{"compound": "InGaZnO4 quenched into the amorphous state at 3 K ps⁻¹", "system": "O atom (neighbours Zn at 1.98 Å (which has 4 O), In at 2.03 Å (4 O), In at 2.13 Å (6 O); 2.42 Å from the defect) at an O vacancy (charge +2; the missing O was bonded to 1 In, 1 Ga and 2 Zn; nearest metals Zn at 2.1 Å, Zn at 2.3 Å, In at 2.5 Å, Zn at 3.0 Å and Ga at 3.1 Å), 1 eV broadening, energies calibrated against the measured ZnO peak", "method": "r²SCAN with half a core hole", "remark": "such values missed their lab check; a learned potential made the glass; includes a lasting rearrangement of the glass", "O K-edge absorption onset at a cross section of 0.25 Mb [eV]": 531.03, "spectral centroid Ec of the oxygen K-edge absorption in the range 528 to 548 eV [eV]": 538.10, "position of the 1st of 2 absorption peaks at the O K edge [eV]": 534.0, "energy of the 2nd of 2 maxima in the oxygen K-edge X-ray absorption spectrum [eV]": 539.9}